DFT results

crystal; case; theory; electron affinity [eV]
Bi₂Sb₂Te₃Se₃; freestanding sheet, -1.6% biaxial strain in its plane; GGA-PBE; 4.7